Simulation summary

compound; space group; case; method; remark; highest zone-center phonon frequency [cm-1]
Ag₅Al; P4/mmm; -; PET-OMAD-S (machine-learned potential); without LO-TO splitting; 250
Hf₄GaPC₂; P-6m2; -; PBEsol; without LO-TO splitting; 570
ordered Cd₀.₇₅Zn₀.₂₅Te; Amm2; -1.5% uniaxial strain along [100]; r2SCAN; without LO-TO splitting; 160
Ag₂Cu; I4/mmm; -; PBEsol; without LO-TO splitting; 195